First-principles data

cubic BaF2 in Fm-3m, K substituting for Ba, 1 in 8; r²SCAN; substitution energy E_sub 7.26 eV